DFT results

Task: estimate the r2SCAN meta-GGA result for monoclinic SrMg11Zn (No. 12).
Answer: energy of formation -0.05 eV/atom

Task: estimate the r2SCAN meta-GGA result for tetragonal Cr3GeN (No. 113).
Answer: nearest neighbours (Cr–N) 2.01 Å and nearest neighbours (Cr–Ge) 2.58 Å

Q: What does r2SCAN meta-GGA give for monoclinic Hf2Rh3Zn2 (No. 12)?
A: The interband ε2 (3 eV) is 13 and the interband ε2 (5 eV) is 14.

Task: estimate the r2SCAN meta-GGA result for orthorhombic Ca2Co2RhIr2B4 (No. 69).
Answer: states at Fermi level with spin-orbit coupling 0.41 per eV per atom and cohesive energy with spin-orbit coupling 5.64 eV/atom